Q: What does DFT (r2SCAN) give for the (11-20) surface of Ni2Cu4Al (R3m) (3.8 Å film)?
A: The D(E) averaged from about 0.2 eV below to about 0.2 eV above E$_{F}$ is 0.569 states/eV per atom and the maximum atom-resolved spin moment is 0.772 μ_B.

Task: estimate the DFT-PBEsol result for magnesium wolframate (MgWO$_{4}$) (I4$_{1}$/a).
Answer: highest Γ-point phonon frequency of the simulation cell 880.2 cm⁻¹

Task: estimate the DFT (r2SCAN) result for Br substituting for O (site 3 of 4) in LaTaO4 (Cmc21) (1 in 16) (remark: doubtful: it includes the strain energy of another functional's geometry).
Answer: substitution energy E$_{sub}$ 5.7 eV

Q: What does DD-r2SCANH give for a Zr$_{\mathrm{Lu}}$ center in MoLu$_{2}$O$_{6}$ (I$\bar{4}$2m) (1-in-8 replacement)?
A: The calculated maximum gap around the Fermi energy is 3.202 eV, the calculated E$_{LUMO}$ − E$_{HOMO}$ is 2.469 eV, the total spin magnetic moment of the cell is 1 μ_B and the maximum atom-resolved spin moment is 0.510 μ_B.

Task: estimate the DFT-PBEsol result for a V$_{\mathrm{La}}^{0}$ center in RhIr$_{4}$La$_{2}$Ge$_{3}$ (P$\bar{4}$m2) (30-site supercell, all Δμ = 0 relative to the elemental phases).
Answer: formation energy E$_{f}$ 4.9 eV

Task: estimate the DFT (r2SCAN) result for an In$_{\mathrm{Lu}}^{0}$ center in InLuBa$_{2}$Se$_{5}$ (P2$_{1}$) (36-atom supercell).
Answer: average outward relaxation of the first-neighbor shell around the defect -0.010 Å and maximum displacement of a host atom from its unrelaxed position 0.045 Å

Q: What does TASK give for NbTaBi$_{2}$O$_{8}$ (P2)?
A: The photon energy at which the absorption coefficient reaches 10 μm⁻¹ is 3.965 eV, the power reflection coefficient at 589 nm is 16.55 %, the refractive index at 589 nm is 2.372, the extinction coefficient κ (λ = 589 nm) is 0.000, the refractive index at 193 nm is 2.473 and the extinction coefficient κ (λ = 193 nm) is 1.264.

Q: What does DFT-PBEsol give for an Ag$_{\mathrm{Ti}}$ center (14-fold site) in ω-titanium (1-in-36 replacement)?
A: The substitution energy E$_{sub}$ is 0.4 eV.

Q: What does r2SCAN+rVV10 give for the (010) surface of iron diantimonide (FeSb$_{2}$) (Pnnm) (9.6 Å thin film)?
A: The total magnetic moment per atom is 0.5 μB per atom.

Q: What does PET-OMat-S (machine-learned potential) give for a B$_{\mathrm{i}}^{0}$ center in Ga$_{2}$Ni$_{2}$Ba (I4/mmm) (25-site supercell, all Δμ = 0 relative to the elemental phases)?
A: The formation energy E$_{f}$ is 0.2 eV.

Task: estimate the GAM result for MnTiSb (P4/nmm).
Answer: D(E) averaged from about 0.2 eV below to about 0.2 eV above E$_{F}$ 0.603 states/eV per atom, polycrystalline shear modulus in the Voigt-Reuss-Hill approximation 42.92 GPa, polycrystalline Young's modulus (Hill) 111.1 GPa, stiffness matrix element C11 175.7 GPa, stiffness matrix element C12 53.79 GPa and stiffness matrix element C13 46.13 GPa

Task: estimate the DFT (r2SCAN) result for the (001) surface of Sc$_{2}$As (P4/nmm) (22.3 Å thin film).
Answer: calculated band gap 0.0 eV

Task: estimate the DFT (r2SCAN) result for Cd$_{2}$Mg$_{2}$SeTe$_{3}$ (Amm2).
Answer: formation enthalpy -0.9 eV/atom

Q: What does rev-vdW-DF2 give for a Zr$_{\mathrm{Al}}$ center (6-fold site) in delta-Ni$_{2}$Al$_{3}$ (P$\bar{3}$m1) (1-in-18 replacement)?
A: The D(E) averaged from about 0.4 eV below to about 0.4 eV above E$_{F}$ is 0.314 states/eV per atom.

Q: What does PBEsol+DMFT give for NiLu (Pnma)?
A: The calculated band gap is 0.0 eV.

Task: estimate the hybrid DFT (HSE06) result for Mg14AgIn (P4/mmm).
Answer: D(E) averaged from about 0.4 eV below to about 0.4 eV above E$_{F}$ 0.371 states/eV per atom

Q: What does WC give for the (100) surface of SnAs (I4mm) (5.9 Å film)?
A: The work function φ is 4.6 eV.

Q: What does SOGGA give for a (010) film of Rb2NiS2 (about 11 Å thick (on the ordered crystal's own axes), with O for the outermost S)?
A: The electron affinity χ is 2.2 eV.

Q: What does r2SCAN+SOC give for Cu substituting for Rh (site 2 of 3) in La2ScRh4Si3 (C222) (1 in 12)?
A: The D(E) averaged from about 0.4 eV below to about 0.4 eV above E$_{F}$ is 0.594 states/eV per atom.

Q: What does DFT-PBEsol give for the (001) surface of Nb$_{2}$TiSi$_{6}$ (C222) (6.6 Å thin film)?
A: The work function φ is 4.0 eV.

Task: estimate the HSE03 result for P substituting for C in HfRu3C (Pm-3m) (1 in 8).
Answer: D(E) averaged from about 0.4 eV below to about 0.4 eV above E$_{F}$ 0.254 states/eV per atom

Q: What does DFT-PBEsol give for the (001) surface of MoGe2O6 (C2/c) (10.6 Å film)?
A: The total magnetic moment per atom is 0.1 μB per atom.

Task: estimate the DFT-PBEsol result for a neutral S-on-Sn antisite in a sheet of NbSn2S6 (27-atom cell) (remark: doubtful).
Answer: work function φ 5.6 eV

Task: estimate the OFR2 result for an Ag$_{\mathrm{Mg}}$ center (site 4 of 7) in SnYMg$_{14}$ (Amm2) (1-in-42 replacement).
Answer: D(E) averaged from about 0.4 eV below to about 0.4 eV above E$_{F}$ 0.460 states/eV per atom